DFT results

Task: estimate the DSH result for TiSn7O16 (space group C2, monoclinic).
Answer: computed electronic band gap 4.62 eV

Task: estimate the HSE06 hybrid DFT result for a slab model of the (100) surface of CaAgCuSi2 (~8 Å thick).
Answer: computed electronic band gap 0.00 eV

Task: estimate the HSE06 hybrid DFT result for Ir2SbAsS2 (space group P21, monoclinic).
Answer: computed electronic band gap 2.14 eV

Q: What does r2SCAN+SOC give for La3Pt3InGa2 (space group Amm2, orthorhombic)?
A: The computed electronic band gap is 0.00 eV.

Task: estimate the HISS result for Ta2Ru2GaAl (space group Amm2, orthorhombic).
Answer: computed electronic band gap 0.00 eV

Q: What does HSE06 hybrid DFT give for the (110) Ca2MgAu surface (space group P4/mmm, tetragonal) (10.2 Å thick)?
A: The computed electronic band gap is 0.00 eV.

Q: What does rVV10 give for AgAl5Se8 (space group P-42m, tetragonal)?
A: The computed electronic band gap is 1.15 eV.

Task: estimate the r2SCAN meta-GGA result for the (101) TiBi4 surface (space group P4/mcc, tetragonal) (8.9 Å thick).
Answer: computed electronic band gap 0.00 eV

Q: What does HSE12s give for the (100) ordered Ta0.5Nb0.5W3 surface (space group Imm2, orthorhombic) (7.9 Å thick)?
A: The computed electronic band gap is 0.00 eV.

Q: What does OFR2 give for LaYO3 (space group R-3)?
A: The computed electronic band gap is 4.08 eV.

Task: estimate the HSE06 hybrid DFT result for the (10-10) TiIrPt surface (space group P63/mmc, hexagonal) (11.3 Å thick).
Answer: computed electronic band gap 0.00 eV

Q: What does r2SCANh give for Rb2NaIrBr6 (space group C2/m, monoclinic)?
A: The computed electronic band gap is 2.91 eV.

Task: estimate the HISS result for CuSnSb (space group F-43m, cubic).
Answer: computed electronic band gap 0.00 eV

Task: estimate the HSE06 hybrid DFT result for a slab model of the (100) surface of Ti2MoAl3 (~8 Å thick, indexed on the ordered crystal's axes, outermost Al replaced by Ga).
Answer: computed electronic band gap 0.00 eV

Q: What does HSE06 hybrid DFT give for a two-dimensional (2D) nanosheet of InPbClI2 (space group Cmcm, orthorhombic) (3-layer-thick film)?
A: The computed electronic band gap is 2.76 eV.

Q: What does DFT (PBEsol) give for ordered Zr2.5Ti0.5O4 (space group Cmmm, orthorhombic)?
A: The computed electronic band gap is 0.00 eV.